* TaNBr_ad on N-term. ε-TaN(10-11): rev-vdW-DF2 shortest Ta–N bond length between adsorbate and surface 1.97 Å, nearest-neighbour distance from adsorbate Ta to surface Ta 2.86 Å, shortest N–Ta bond length between adsorbate and surface 2.12 Å, Ta–Br bond distance in the adsorbate 2.47 Å, Ta–N bond distance in the adsorbate 1.89 Å